DFT results

Calculations on a 2D sheet of MoO6W in No. 26 (thickness of 2 layers) with PBE0@PBE yield a computed Eg^dir of 3.869 eV.
Calculations on the (11-20) surface of CrNaSe2 in No. 166 (7.3 Å thick layer) with DFT-LDA yield a largest local magnetic moment (spin contribution) of 2.909 Bohr magnetons.
Calculations on the (11-20) surface of silver bismuth sulphide (AgBiS2) in No. 166 (4.1 Å thick layer) with PBEsol+D3(BJ) yield an electron affinity (EA) of 3.19 eV.
Calculations on the (001) surface of W2MoSi6 in Fmmm (6.8 Å film) with DFT-LDA yield a work function of 4.75 eV.
Calculations on a neutral Ge vacancy in Si3Ge3N8 in R3 (28-atom cell) with PBE+D3 yield a M_tot per cell of 4.001 Bohr magnetons and a largest local magnetic moment (spin contribution) of 0.506 Bohr magnetons.
With DFT (PBEsol), we obtain for a neutral copper-on-yttrium antisite defect in Cu4PtY in No. 216 (supercell size: 24 atoms, reference: pure elements) (remark: doubtful: it includes the strain energy of another functional's geometry) a formation energy E_f of 2.66 eV.
Calculations on a neutral silicon-on-nickel antisite defect in CoNiSi4 in No. 166 (supercell size: 24 atoms, reference: pure elements) with DFT (PBE) yield a formation energy E_f of 3.01 eV.
With DFT (PBEsol), we obtain for the (10-10) surface of Pb3STe2 in P-3m1 (11.7 Å film) (remark: doubtful: it includes the strain energy of another functional's geometry) a surface energy γ of 0.44 J m⁻².
Calculations on the (100) surface of AgTe2Y in No. 113 (3.5 Å thick layer) with HSE06@PBE yield an electron affinity (EA) of 3.64 eV.
With PET-MAD-S 1.6 (machine-learned potential), we obtain for Al5AsIn2Sb6 in No. 8 a formation energy of -0.28 eV/atom.
Calculations on a neutral Ti vacancy in rhombohedral BaTiO3 in R3m (under +1.2% of biaxial strain in the (0001) plane, 35-atom cell) with DFT (PBE) yield a computed widest band gap in the vicinity of the Fermi level of 2.579 eV and a computed energy of the lowest unoccupied state relative to the highest occupied state of 0.000 eV. In experiments on undoped BaTiO3 (perovskite, P4mm), the band gap is 3.3 eV (approximate).
Calculations on a 2D sheet of In4SSeTe2 in No. 8 (layer count 1) with rev-vdW-DF2 yield a formation energy of -0.33 eV/atom.
Calculations on the (110) surface of Ge2HfSi2Ti in No. 22 (4.4 Å thick layer) with DFT (PBEsol) yield a work function of 4.32 eV.
Calculations on AgAuSSe in R3m with rSCAN yield a density of states within about 0.2 eV of the Fermi energy of 0.758 states/eV per atom and an average band velocity magnitude at EF of 5.008 10⁵ m/s.
Calculations on K8SeS3 in Pm-3m with r2SCAN meta-GGA yield a θD from the mean sound velocity of 225.4 K.
With r2SCAN meta-GGA, we obtain for LaNbO8TaY in No. 5 (remark: doubtful: it includes the strain energy of another functional's geometry) a formation energy of -3.47 eV/atom.
Calculations on the (110) surface of chalcopyrite zinc germanium diphosphide (9.7 Å thick layer) with DFT (PBE) yield a computed energy band gap of 0.76 eV. When bulk ZnGeP2 (I-42d) is measured, the band gap is 2.2 eV.
Calculations on a thin (001)-oriented layer of Cu3Ni2 (~13 Å thick ({110} of the parent cubic lattice), outermost Ni replaced by Co) with DFT (PBE) (remark: doubtful) yield a magnetic moment of 0.42 μ_B/atom.
Calculations on the (11-20) surface of CdSSeZn in No. 160 (6.0 Å thick layer) with DFT (PBE) yield an electron affinity (EA) of 3.77 eV.
With WC, we obtain for GeO4Si in No. 65 a computed energy band gap of 2.46 eV.
Calculations on the (100) surface of GaIn4Sb5 in No. 44 (6.8 Å thick layer) with DFT (PBEsol) yield an ionisation energy of 4.62 eV.
Calculations on the (11-20) surface of Hg2STe in No. 160 (8.8 Å thick layer) with r2SCAN+D4 yield an electron affinity (EA) of 4.40 eV.
With RPBE, we obtain for a neutral vacancy on the tin sublattice in Mg2N4SiSn in No. 82 (cell size N_atoms = 32) a computed widest band gap in the vicinity of the Fermi level of 0.862 eV and a computed energy of the lowest unoccupied state relative to the highest occupied state of 0.414 eV.
With DFT (PBEsol), we obtain for the (110) surface of CdPt2Zn in No. 123 (4.1 Å thick layer) a surface energy γ of 1.59 J m⁻².